AlAg₂F₅ (P4/mmm) / DFT-PBE (remark: doubtful: the cell is unstable against strain in DFT) / bulk modulus 46 GPa
Ag₃CuMg₂ (R3̄m) / EAM (force field) / bulk modulus 80 GPa
HgAg₂SiTe₄ (I4̄2m) / DFT (LDA) / bulk modulus 54 GPa
CsRbPdCl6 (F-43m) / DFT (LDA) / bulk modulus 22 GPa
SnSi₇C₈ (Cm) / GFN1-xTB (tight binding) / bulk modulus 198 GPa
Mg₆SbAs₃ (R3̄m) / PET-OMat-S (machine-learned potential) / bulk modulus 45 GPa
ZnSc₂S₄ thiospinel / PET-OMAD-S (machine-learned potential) / bulk modulus 79 GPa
Zr2SnSiO8 (I-4m2) / SevenNet-0 (machine-learned potential) / bulk modulus 183 GPa
Ga₄AsP₃ (P4̄3m) / GFN1-xTB (tight binding) / bulk modulus 66 GPa
CuCo (R3̄m) / MEAM (force field) / bulk modulus 197 GPa
Nb2WMo2 (I4/mmm) / DFT-PBE / bulk modulus 231 GPa
Sn₃ZrC₄ (P4̄3m) / PET-OMAD-S (machine-learned potential) / bulk modulus 131 GPa
InSc₃Y₂N₆ (Cm) / PET-OMAD-S (machine-learned potential) / bulk modulus 177 GPa
B₄P₃N (Cm) / MACE-MPA-0 (machine-learned potential) / bulk modulus 168 GPa
RbAsO₃ (Pm3̄m) / DFT (LDA) / bulk modulus 131 GPa
Ta₂LiNaO₆ (Cmmm) / DFT (LDA) / bulk modulus 164 GPa
PdPtFe₂ (Pmmm) / EAM (force field) / bulk modulus 187 GPa
PtOS (P3m1) / r2SCAN+rVV10 / bulk modulus 84 GPa
Ti₃CN₂ (Cmmm) / PET-MAD-S 1.6 (machine-learned potential) / bulk modulus 252 GPa
SnKCsCl₆ (F4̄3m) / DFT-PBE / bulk modulus 10 GPa
CsKAgSbCl6 (F-43m) / PBEsol+D3 / bulk modulus 42 GPa
Zn₄CaSrP₄ (C2/m) / PET-OMat-S (machine-learned potential) / bulk modulus 63 GPa
Ti₅Zr₂HfN₄ (Amm2) / PET-OMat-S (machine-learned potential) / bulk modulus 185 GPa
Al₃In₂P₄As (R3m) / PET-OMat-S+D3(BJ) (machine-learned potential) / bulk modulus 75 GPa